According to PW6B95-D3(BJ)//ωB97X-D3(BJ), the gas-phase reaction Pt(OH)Cl(CO)2 + H2O → Pt(OH)2(CO)2 + HCl (remark: the same calculation in ωB97M-V missed its lab check on transition metals' reaction enthalpies) has an enthalpy change of the reaction at 298 K of 88.1 kJ mol⁻¹. According to PBE0-D3(BJ)//ωB97X-D3(BJ), the gas-phase abstraction Ru(cod)(CO)3 + Cl → Ru(cyclo[CH2CH2CHCHCH2CHCHCH])(CO)3 + HCl (cod: 1,5-cyclooctadiene) (remark: the same calculation in ωB97M-V missed its lab check on transition metals' reaction enthalpies) has an enthalpy change of the reaction at 298 K of -79.9 kJ mol⁻¹. At the CCSD(T)//ωB97X-D3(BJ) level, the gas-phase reaction Ga(C2H5)2(OH) + H2O → Ga(C2H5)(OH)2 + C2H6 shows an enthalpy change of the reaction at 298 K of -80.1 kJ mol⁻¹. At the r²SCAN-D4//ωB97X-D3(BJ) level, the gas-phase oxidative-addition pathway from Pt(CH3)2(CO)2 + SiH2Cl2 to Pt(SiH2Cl)(CH3)2Cl(CO)2 (remark: the same calculation in ωB97M-V missed its lab check on transition metals' reaction enthalpies; the path may end in a higher isomer of the product) shows an enthalpy change of the reaction at 298 K of 52.0 kJ mol⁻¹. At the PW6B95-D3(BJ)//ωB97X-D3(BJ) level, the insertion Nb(CH3)3Cl2(g) + SiF2(g) → Nb(SiClF2)(CH3)3Cl(g) (remark: the same calculation in ωB97M-V missed its lab check on transition metals' reaction enthalpies) shows an enthalpy change of the reaction at 298 K of -95.3 kJ mol⁻¹. According to PW6B95-D3(BJ)//ωB97X-D3(BJ), the gas-phase ligand exchange AlH(CH3CH(CH3)O)(CH3) + AlH3 → AlH2(CH3CH(CH3)O) + AlH2(CH3) (remark: not checked against measurements) has an enthalpy change of the reaction at 298 K of 2.6 kJ mol⁻¹. According to r²SCAN-D4//ωB97X-D3(BJ), the gas-phase protolysis YCp3 + HCOOH → Y(HCOO)Cp2 + CpH (remark: the same calculation in ωB97M-V missed its lab check on transition metals' reaction enthalpies) has an enthalpy change of the reaction at 298 K of -82.8 kJ mol⁻¹. According to PBE0-D3(BJ)//ωB97X-D3(BJ), the gas-phase reaction WCl5 + CH3CH2OH → W(CH3CH2O)Cl4 + HCl (remark: the same calculation in ωB97M-V missed its lab check on transition metals' reaction enthalpies; strong spin-orbit coupling is left out) has an enthalpy change of the reaction at 298 K of -45.3 kJ mol⁻¹. According to r²SCAN-D4//ωB97X-D3(BJ), the gas-phase silylation reaction Zn(C2H5)2 + Si2Cl6 → Zn(SiCl3)(C2H5) + SiCl3CH2CH3 (remark: not checked against measurements) has an enthalpy change of the reaction at 298 K of -75.6 kJ mol⁻¹. According to CCSD(T)//ωB97X-D3(BJ), the gas-phase reaction Mo(NH2)2F4 + NH3 → Mo(NH2)3F3 + HF (remark: the same calculation in ωB97M-V missed its lab check on transition metals' reaction enthalpies) has an enthalpy change of the reaction at 298 K of 16.8 kJ mol⁻¹. At the PW6B95-D3(BJ)//ωB97X-D3(BJ) level, the gas-phase protolysis MoBr4 + H2O2 → Mo(OOH)Br3 + HBr (remark: the same calculation in ωB97M-V missed its lab check on transition metals' reaction enthalpies) shows an enthalpy change of the reaction at 298 K of 10.9 kJ mol⁻¹. According to CCSD(T)//ωB97X-D3(BJ), the gas-phase silylation reaction ZrCl4 + Si2Cl6 → Zr(SiCl3)Cl3 + SiCl4 (remark: not checked against measurements; an atom bridges the metal and another atom in the product) has an enthalpy change of the reaction at 298 K of 99.1 kJ mol⁻¹. According to CCSD(T)//ωB97X-D3(BJ), gas-phase ligand exchange between BBr3 and BCl3 to form BBr2Cl and BBrCl2 (remark: not checked against measurements) has an enthalpy change of the reaction at 298 K of 0.8 kJ mol⁻¹. At the ωB97M-V//ωB97X-D3(BJ) level, the gas-phase reaction BBr3 + PH3 → BBr2PH2 + HBr shows an enthalpy change of the reaction at 298 K of 46.2 kJ mol⁻¹, a reaction Gibbs energy Δ_rG at 100 °C and 1 bar of 43.0 kJ mol⁻¹, a reaction Gibbs energy Δ_rG at 200 °C and 1 bar of 41.9 kJ mol⁻¹, a reaction Gibbs energy Δ_rG at 300 °C and 1 bar of 40.7 kJ mol⁻¹ and a reaction Gibbs energy Δ_rG at 400 °C and 1 bar of 39.3 kJ mol⁻¹. According to ωB97M-V//ωB97X-D3(BJ), the gas-phase oxidative-addition pathway from Rh(CH2CHCH2)(CO)2 + CH3OH to RhH(CH2CHCH2)(CH3O)(CO)2 (remark: this method missed its lab check on transition metals' reaction enthalpies; the path may end in a higher isomer of the product) has an enthalpy change of the reaction at 298 K of 84.0 kJ mol⁻¹, a reaction Gibbs energy Δ_rG at 100 °C and 1 bar of 148.6 kJ mol⁻¹, a reaction Gibbs energy Δ_rG at 200 °C and 1 bar of 166.1 kJ mol⁻¹, a reaction Gibbs energy Δ_rG at 300 °C and 1 bar of 183.5 kJ mol⁻¹ and a reaction Gibbs energy Δ_rG at 400 °C and 1 bar of 200.8 kJ mol⁻¹. According to r²SCAN-D4//ωB97X-D3(BJ), the gas-phase protolysis Rh(EtCp)(cod) + HCl → Rh(cod)Cl + EtCpH (EtCpH: 1-ethylcyclopentadiene, cod: 1,5-cyclooctadiene) (remark: the same calculation in ωB97M-V missed its lab check on transition metals' reaction enthalpies) has an enthalpy change of the reaction at 298 K of 75.1 kJ mol⁻¹.